Computed values

We ran r2SCAN+rVV10 on Cs2SnTeS4 (I4/mcm) and found that its volume is 30.6 Å³/atom. When La3Cu4Sn4 (Immm) is calculated with r²SCAN, the volume is 22.9 Å³/atom. When cubic AlTaNi<sub>2</sub> (Fm-3m) is calculated with r²SCAN, the volume is 13.1 Å³/atom. When orthorhombic Ga<sub>2</sub>Nb<sub>3</sub>B<sub>4</sub> (Immm) is calculated with r²SCAN, the volume is 11.5 Å³/atom.